We ran DFT-LDA on AgBiF4 [Cmmm] and found that its formation energy is -1.93 eV per atom.
When WSiGe₂ [P4̄m2] is calculated with DFT-LDA, the formation energy is 0.94 eV per atom.
We ran DFT-LDA on InGa2AlO6 [R3] and found that its formation energy is -2.45 eV per atom.
When Ga₄NbHf [Pmmm] is calculated with PET-OMat-S (machine-learned potential), the formation energy is -0.20 eV per atom.